formula & case & method & remark & quadrupole coupling C_Q of ⁷¹Ga [MHz] \\
\hline
amorphous-phase InGaZnO$_{4}$ & Ga atom (bonded to 4 O at 1.82 to 1.86 Å), defect-free, quenched sample 3 & LAK on r²SCAN geometries & such values missed their lab check; a learned potential made the glass; the sign means little, as η is near 1 & -13.6 \\